TiBi₂ (Fddd, no. 70), (100) face, film thickness 7.2 Å by HSE06 => vacuum work function 4.31 eV